DFT results

* Na4MoFe2As4 (P-42m): r2SCAN+rVV10 FM stabilisation energy against the most favourable competing order -85 meV per magnetic atom
* tetragonal SbOF (antimony(III) oxyfluoride) (P4/nmm): GGA-PBE calculated smallest valence-to-conduction band separation at the same k-point 3.23 eV
* monoclinic Tl4SiS4 (Cc): HSEsol atomic volume 27 Å^3/atom
* monoclinic Ta4NbSi2B (Cc): GGA-PBE ΔH_f -0.7 eV atom⁻¹
* rhombohedral MnReCl6 (R3): r2SCAN+U magnetic moment 0.0 μB/atom
* orthorhombic CsFeTiO4 (Pna21): r2SCAN+U magnetic moment 0.0 μB/atom
* CuInI4 (I-4): GGA-PBE magnetic moment 0.0 μB/atom
* rhombohedral Li4SrEuPb2 (R-3m): r²SCAN bulk modulus B_0 31 GPa